compound	space group	case	theory	remark	surface energy [J/m2]
Ti3Sb	I4/mcm	(101) surface, 7.0 Å film	PET-OMAD-S (machine-learned potential)	-	1.6
tetragonal Ti2NiZn5(100) slab	I4/mmm	thickness t = 7.7 Å	r2SCAN	doubtful	1.5
rhombohedral Mg4Pt3(0001) slab	R-3m	thickness t = 21.2 Å	r²SCAN+SOC	-	1.0
tetragonal Fe5Pt4Pd(101) slab	P4/mmm	thickness t = 10.6 Å	LDA	doubtful: it includes the strain energy of another functional's geometry	2.9
tetragonal Y4Ge2N(001) slab	I4/mmm	thickness t = 15.1 Å	r²SCAN+rVV10	-	1.0
Sr2ZnGeN	P21/m	(010) surface, 9.4 Å film	PBEsol	-	0.9
tetragonal LaPtGa3(100) slab	I4mm	thickness t = 4.3 Å	MACE-MPA-0 (machine-learned potential)	-	1.0
tetragonal Ru2PtNiAl4(110) slab	P4/mmm	thickness t = 6.4 Å	PBEsol	-	2.1